Crystal, Space group, System, Functional, Result, expt.
ZnBeGe2N4, I-4, "Ga_Ge (site 2 of 2), 1 in every 10 substituted", r²SCAN, substitution energy 1.15 eV, -
Ba6PtS5, C2/m, "(010) surface, 6.7 Å film", HSE, electron affinity 2.34 eV, -
Zn3Ta (0001), P63/mmc, 15.5 Å thick film, HSE, electronic DOS in a window of about ±0.2 eV centered on the Fermi energy 0.322 states/eV per atom, -
InP (110), -, 14.5 Å thick film, GGA-PBEsol, electron affinity 4.18 eV, "electron affinity 4.38 eV (single crystal, (110) face, photoelectric threshold minus gap)"